Simulation summary

We ran DFT-PBE on zinc blende indium(III) phosphide [F$\bar{4}$3m, no. 216] (+2% biaxial strain parallel to (001)) and found that its lowest optical phonon at the zone centre (negative if imaginary) is 273.5 cm⁻¹.
We ran PBE0@PBE on trigonal ordered W$_{0.25}$Mo$_{0.75}$SSe [P3m1, no. 156] and found that its calculated band gap is 1.7 eV.
When a sheet of ZrSSe (+3% biaxial strain in its plane) is calculated with HSE06@PBE, the calculated band gap is 2.1 eV.
We ran rev-vdW-DF2 on monoclinic PtWS$_{4}$ [P2/m, no. 10] and found that its energy of formation is -0.4 eV/atom.
When rhombohedral Mg$_{2}$HfGeO$_{6}$ [R3, no. 146] is calculated with SevenNet-l3i5 (machine-learned potential), the shear modulus (Hill average) is 77.25 GPa, the Young's modulus (Hill average) is 197.2 GPa, the elastic constant C11 is 290.0 GPa, the elastic constant C12 is 125.2 GPa, the elastic constant C13 is 74.17 GPa and the elastic constant C33 is 220.2 GPa.
When monoclinic ordered Ge$_{0.4}$Si$_{0.6}$ [Cm, no. 8] (-3% biaxial strain parallel to (010)) is calculated with DFT-PBEsol, the lattice constant a is 12.59 Å, the lattice constant b is 3.988 Å, the lattice constant c is 9.295 Å, the density is 3.757 g/cm³, the mean distance to the nearest neighbour is 2.332 Å and the shortest distance from Si to its first shell of neighbours is 2.304 Å.
In experiments on unstrained MgS (rock salt, Fm-3m), the static permittivity is 11. When rock salt magnesium sulphide [Fm$\bar{3}$m, no. 225] (+2.25% biaxial strain parallel to (111)) is calculated with DFT-PBEsol, the static permittivity is 17.
We ran SevenNet-0 (machine-learned potential) on orthorhombic Ca$_{2}$BeF$_{6}$ [Immm, no. 71] (remark: without LO-TO splitting) and found that its top optical phonon is 474 cm-1.
When trigonal SnNbS$_{2}$Se$_{2}$ [P3m1, no. 156] is calculated with DFT (r2SCAN) (remark: doubtful), the density of states within about 0.4 eV of the Fermi level is 0.460 states/eV per atom.
When tetragonal ZrNbN$_{2}$ [P4/mmm, no. 123] (uniaxial [001] strain of +2%) is calculated with DFT-PBEsol, the volume is 11 Å³/atom.
When rhombohedral InGaO$_{3}$ [R3c, no. 161] (uniaxial [11$\bar{2}$0] strain of +1.6%) is calculated with SevenNet-l3i5 (machine-learned potential), the lowest optical phonon at the zone centre (negative if imaginary) is 126.6 cm⁻¹.
We ran DFT-PBE on monoclinic CoPdSi$_{2}$ [P2$_{1}$/m, no. 11] and found that its lattice constant a is 5.415 Å, its lattice constant b is 3.288 Å, its lattice constant c is 5.999 Å, its density is 6.889 g/cm³, its mean distance to the nearest neighbour is 2.327 Å and its β of the conventional cell is 90.97 °.